Crystal & Symmetry & Functional & Result \\
\hline
TaHSe₂ & R3m & optB86b-vdW & mass per unit volume 8.33 g/cm³; signed distance to the hull of all other phases (positive above) -144 meV atom⁻¹ \\
WTiLi₂O₆ & R3 & r2SCAN, of the electrons alone, at long wavelengths & real part of the refractive index 2.071; birefringence magnitude 0.411 \\